Ag2FeSiS4 [Pc]
functional: r²SCAN
V/N: 20.8 Å³ per atom

ScBe4Al [F-43m, no. 216]
functional: r²SCAN
V/N: 11.6 Å³ per atom

Rb7I5 [R3m, no. 160]
functional: rev-vdW-DF2
V/N: 65.5 Å³ per atom

U3ON2 [C2/m, no. 12]
functional: r²SCAN
calculated density: 14.31 g/cm3
atomisation energy per atom: 6.68 eV atom⁻¹
DOS at the Fermi level: 0.76 per eV per atom